Calculated properties

| crystal | symmetry | functional | remark | energy of mixing from Zn5SeTe4 and Hg5SeTe4 in the I-4 structure [meV/atom] |
|---|---|---|---|---|
| ordered Zn$_{0.4}$Hg$_{0.6}$Se$_{0.2}$Te$_{0.8}$ | C2 | HSE06 | doubtful: it includes the strain energy of another functional's geometry | 4.356 |
| ZnHg4SeTe4 | P1 | r2SCAN | - | 2.926 |